Task: estimate the r²SCAN+rVV10 result for C12H18O5 (space group Pc).
Answer: electrons per atom (filled shells, C 2p) 2.7, band centre from the valence band top (filled shells, C 2p) -4.86 eV, electrons per atom (filled shells, H 1s) 0.7, band centre from the valence band top (filled shells, H 1s) -4.81 eV, electrons per atom (filled shells, O 2p) 4.6 and band centre from the valence band top (filled shells, O 2p) -3.46 eV